Computed values

the reaction SiH3Cl* → SiH2Cl* + H* on Si-terminated PtSi(011) (axes b < a < c) precovered with 15.8 Si per nm², 1.58 nm² cell by rev-vdW-DF2 (remark: this method missed its lab check on clean surfaces' barriers; the search may have missed a lower arrangement of the layer; the clean surface was searched harder than the layer) -> TS energy shift, covered minus clean surface, gas-referenced 0.19 eV
HCOOH* → CHOH* + O* on Ru(0001) at a DMPD precoverage of 1.3 nm⁻², 1.59 nm² cell, dmpd: 2,4-dimethylpentadienyl by rev-vdW-DF2 (remark: this method missed its lab check on clean surfaces' barriers; an adsorbed state may be short-lived) -> transition-state energy relative to the separately adsorbed products 1.09 eV